Bi5CoFe4O15 [P1] was studied in r2SCAN+U, where its logarithmic volume derivative of the magnetic moment equals 0.09 and its hydrostatic bulk modulus equals 70.4 GPa.
Sc2TiSnC [P4/mmm] was studied in r2SCAN, where its logarithmic volume derivative of the magnetic moment equals 2.34 and its hydrostatic bulk modulus equals 115 GPa.
tetragonal Zr5Cu4Zn [P4/mmm] was studied in r2SCAN, where its logarithmic volume derivative of the magnetic moment equals 1.41 and its hydrostatic bulk modulus equals 121 GPa.
cubic Co3MnTe4 [P-43m] was studied in r2SCAN, where its logarithmic volume derivative of the magnetic moment equals 0.40 and its hydrostatic bulk modulus equals 26.8 GPa.
Within r2SCAN, trigonal Gd2YN3 [P-3m1] is found to have a logarithmic volume derivative of the magnetic moment of -0.02 and a hydrostatic bulk modulus of 162 GPa.
Within r2SCAN, triclinic Fe2Co13 [P-1] is found to have a logarithmic volume derivative of the magnetic moment of 0.44 and a hydrostatic bulk modulus of 206 GPa.
Within r2SCAN+U, triclinic MgV6O15 [P1] is found to have a logarithmic volume derivative of the magnetic moment of 0.23 and a hydrostatic bulk modulus of 85.2 GPa.
Within r2SCAN+U, rhombohedral Sr2La3CoFe4O15 [R3m] is found to have a logarithmic volume derivative of the magnetic moment of 0.14 and a hydrostatic bulk modulus of 184 GPa.